Calculated properties

low-density amorphous InGaZnO4 (5.53 g/cm³), Ga atom (bonded to 5 O; 3.61 Å from the defect) at interstitial H (charge -1; as a hydroxyl; nearest metals Zn at 2.4 Å, Zn at 2.5 Å, Zn at 2.6 Å, In at 3.3 Å and Ga at 3.4 Å) by r2SCAN meta-GGA (remark: such values missed their lab check; a learned potential made the glass; it may ionize in a larger cell; metals trap two of the electrons, and in HSE06 such forms are almost never as stable as charge +1; includes a lasting rearrangement of the glass; the sign means little, as η is near 1) => C_Q(⁷¹Ga) 18.2 MHz, quadrupolar asymmetry parameter ηQ 0.92